F6SrZn2 in P-31m by SevenNet-0 (machine-learned potential) => volume per atom 14.8 Å³ per atom
Ag2Br6CsRb in I-4m2 by BEEF-vdW => formation energy per atom -1.09 eV/atom
GeMgO6SiZn in Cm by WC => calculated band gap 2.90 eV
B2CoFe2Pt in Fmm2, (110) facet, 3.7 Å film by HISS (remark: doubtful: the run may have ended in a false, metastable or unconverged electronic or spin state) => density of states N(E) averaged over approximately E_F ± 0.2 eV 0.209 states/eV per atom, spin polarization ratio near the Fermi energy 5.08 %, maximum atom-resolved spin moment 3.205 μB
CaGeO6Se in P312, (11-20) facet, 7.3 Å film by PBEsol => E_surf 1.08 J/m2
Hf2NiPtSi2 in R3m by HISS => volume per atom 17.1 Å³ per atom
NbP2Ta in Pc, neutral niobium vacancy (site 2 of 2), 32-atom cell, from the pure elements by BEEF-vdW (remark: doubtful: it includes the strain energy of another functional's geometry) => ΔE_f 4.55 eV
Ga3In2NiY3 in P-62m by HSE06 => calculated band gap 0.00 eV
Ca2Ga6Zn in C2/m, neutral gallium-on-zinc antisite defect, 36-atom cell, from the pure elements by PBEsol => ΔE_f -0.04 eV
TaNb2MoCo12 in I4mm, neutral Mo-on-Nb antisite (site 1 of 2), 32-atom cell by SOGGA => density of states N(E) averaged over approximately E_F ± 0.4 eV 0.997 states/eV per atom
Zr2Ti2CrN5 in I4/mmm, (110) surface, 4.4 Å film by r2SCAN+rVV10 (remark: doubtful) => density of states N(E) averaged over approximately E_F ± 0.2 eV 0.409 states/eV per atom
Nb2RuTe4 in C2/m, (110) facet, 3.5 Å film by PBEsol => work function Φ 4.66 eV
Nb7Ti in I4/mmm, (100) facet, 11.5 Å film by HSE06 => density of states N(E) averaged over approximately E_F ± 0.2 eV 1.107 states/eV per atom
CaGaNi2 in P63/mmc by r2SCAN => density of states N(E) averaged over approximately E_F ± 0.4 eV 0.592 states/eV per atom
Mn4Nb5W in P4/mmm, (101) facet, 12.0 Å film by PBEsol => average nearest-neighbour interatomic distance 2.616 Å, slab thickness between the outermost nuclei 11.25 Å, minimum interatomic distance 2.556 Å
S7SeSn3Zr in P3m1, neutral tin vacancy (site 2 of 3), 36-atom cell by r2SCAN-L => calculated electronic gap between occupied and empty levels 0.065 eV
N4Nb3Zr in P-6m2, fluorine atom occupying a nitrogen lattice site (next to 6 Nb), 1 in 16 by BEEF-vdW (remark: doubtful: it includes the strain energy of another functional's geometry) => energy of substitution 1.34 eV
CoS2Cl2 in C2/m by MACE-MPA-0 (machine-learned potential) (remark: without LO-TO splitting) => highest-frequency Γ mode without LO–TO splitting 426 cm-1
MoCo2Pt, (100) film, about 7 Å thick by LDA => work function Φ 4.93 eV
YbCoNiSi2 in F222 by HSE06 (remark: doubtful) => density of states N(E) averaged over approximately E_F ± 0.4 eV 0.434 states/eV per atom
BaBr3I3Pb2 in P-6 by r2SCAN => hole conductivity effective mass (directional harmonic mean) 0.780 m_e, G_Hill 12.73 GPa, aggregate Young's modulus Y (VRH) 33.86 GPa, highest phonon frequency at q = 0 for the cell used in the calculation 130.8 cm-1, Hill-averaged Poisson ratio 0.330, aggregate compressional wave velocity V_P 2.820 km/s
MgYPdAu in F-43m, (110) surface, 11.9 Å film by PBEsol => density of states N(E) averaged over approximately E_F ± 0.2 eV 0.617 states/eV per atom
perovskite cadmium metastannate, gallium atom occupying a tin lattice site, 1 in 8 by mBEEF (remark: doubtful: it includes the strain energy of another functional's geometry) => energy of substitution 1.88 eV
rhodium bromide, two-dimensional (2D) nanosheet by PBEsol => calculated widest DOS gap near the Fermi level E_F 1.521 eV, calculated electronic gap between occupied and empty levels 1.521 eV
Ag3Bi2CsRb2 in R-3m, neutral hydrogen at an interstitial site, 32-atom cell, from the pure elements by r2SCAN+SOC (remark: doubtful: it includes the strain energy of another functional's geometry) => ΔE_f 0.91 eV
C5Ti3VW in R3m, neutral vanadium vacancy, 40-atom cell by r2SCAN => average nearest-neighbor outward relaxation at the defect site 0.039 Å, maximum host-atom displacement 0.084 Å
Pd5Sn, film with its surfaces parallel to the (110) planes, about 9 Å thick ({111} on the underlying cubic axes), with Cu for the outermost Pd by HSE06 => work function Φ 4.58 eV
Pt2SSe2Te in Pm, arsenic atom occupying a tellurium lattice site (site 2 of 2), 1 in 4 by r2SCAN+D3(BJ) => energy of substitution 0.12 eV
La3O6Zn in Cmc21, neutral lanthanum vacancy (site 1 of 2), 40-atom cell by optB88-vdW => density of states N(E) averaged over approximately E_F ± 0.4 eV 0.902 states/eV per atom
BaSr, film with its surfaces parallel to the (001) planes, about 10 Å thick, with Ca for the outermost Sr by PBEsol => average nearest-neighbour interatomic distance 4.058 Å, height difference Δz between the highest and lowest atoms 7.386 Å, nearest-neighbor distance between a substituted site and the rest of the film 3.988 Å
elemental iron in P6/mmm, (11-20) facet, 3.8 Å film by PBEsol+SOC => magnetic moment per atom 2.59 μB/atom
Cu2GeTi in P4/mmm by LDA => density of states N(E) averaged over approximately E_F ± 0.4 eV 0.574 states/eV per atom